First-principles data

crystal & system & method & remark & result \\
\hline
clean strained Si(001)-(2×1), ε_∥ = +3.0% & neutral Te atom on Si's site, 2.51 nm² cell & r²SCAN+rVV10 & includes a rearrangement of the surface & average Te–host bond length in the topmost atomic layer 2.68 Å; average bond length between Te in the second atomic layer and its host neighbors 2.69 Å; average Te–host bond length, fourth atomic layer, beneath a dimer row 2.84 Å \\
clean Si(001)-2×1, with its top two layers of Ge & neutral Te atom on Si's site, 2.36 nm² cell & r²SCAN+rVV10 & its electronic state is in doubt & average length of the Te–host bonds in the fourth atomic layer, in the trough between dimer rows 2.66 Å \\